Q: What does transition-state theory on r²SCAN+rVV10 give for a single Zn adatom on 1 ML pseudomorphic Zn/Cu(100) (remark: not checked against measurements; the added element's arrangement is assumed)?
A: The rate per path of hopping in the easiest direction (25 °C) is 2.1e+08 s⁻¹, the rate per path of hopping in the easiest direction (100 °C) is 1.5e+09 s⁻¹, the rate per path of hopping in the easiest direction (250 °C) is 1.4e+10 s⁻¹ and the rate per path of hopping in the easiest direction (400 °C) is 5e+10 s⁻¹.